trigonal Al3 Ni2 [P3̄m1, #164], vacancy-mediated W diffusion, substitutional on the Al site, paired with an Al vacancy, chemical potentials limited by the elemental phases or spontaneous vacancy formation, competing compounds neglected / r2SCAN (remark: this method missed its lab check; diffusion in real samples may be far faster) / activation energy of diffusion with equilibrium vacancies, Ni-rich 3.10 eV / activation energy of diffusion with equilibrium vacancies, Al-rich 4.17 eV
amorphous SiO₂ with 4.1 Si-CH₃ groups/nm², O atom (in C12H28HfO4; bonded to C and Hf; one of 3 alike) of reacted Hf(OiPr)4 (split into C9H21HfO3 (on O) and C3H7O (on Si)), 0.34 nm⁻² coverage / PBEsol ΔSCF on r2SCAN+rVV10 geometries (remark: not checked against measurements; one small patch, and a learned potential made the glass; other products may be lower) / core-level O 1s binding-energy shift (relative to O bonded to C and Hf in gaseous Hf(OiPr)4) -0.34 eV